Relaxed structures from a DFT study of the aqueous cleavage of the Al-O bond of Al(OH)2(H2O)-OSi(OH)3 (a cluster model of a silicate of Al) by water; 3 further explicit waters, hydrolysis

They can include metastable forms and fragments. Learned potentials proposed many of the starting structures.

The products' complex (1 Al, 15 H, 11 O and 1 Si atoms, singlet), relaxed in B3LYP-D4 in a continuum of water:
28
pbc="F F F"
O 1.275 -2.054 -0.885
Si 0.132 -1.534 -1.928
O 0.567 -0.137 -2.664
O -0.095 -2.658 -3.1
O -1.324 -1.4 -1.197
Al -0.824 0.46 2.042
O -1.981 1.051 3.201
O 0.853 0.467 2.563
O -0.776 1.562 0.572
O -1.397 -1.059 1.365
O 1.452 1.682 -0.81
O -2.494 1.077 -1.322
O 2.545 -0.249 0.675
H 3.451 -0.393 0.987
H 0.898 0.597 -2.095
H 0.615 -2.799 -3.743
H -1.759 1.84 3.714
H 1.055 0.246 3.483
H 0.091 1.681 0.074
H -1.496 1.44 -0.131
H -1.344 -1.34 -0.187
H -1.54 -1.823 1.938
H 1.922 2.515 -0.966
H 2.062 1.09 -0.298
H -3.421 1.044 -1.038
H -2.214 0.135 -1.421
H 1.762 -1.411 -0.306
H 1.986 -0.03 1.478
